Ru(0001), with a quarter layer of O in hcp hollows (2×2), surface Ru atom (bonded to 9 Ru, and to W of the adsorbate; 1.3 Å below the adsorbate-free surface's top heavy atom) beside reacted WCl6 (split into Cl4W (on O and Ru) and 2 × Cl (on Ru)), coverage 0.99 per nm² / RPBE ΔSCF on r2SCAN+rVV10 geometries (remark: its lab check passed, but had no case like this; other products may be lower) / core-level Ru 3d5/2 binding energy (from the Fermi level, calibrated to one measured line) 279.83 eV / core-level Ru 3d5/2 binding-energy shift (relative to the substrate's own line) -0.17 eV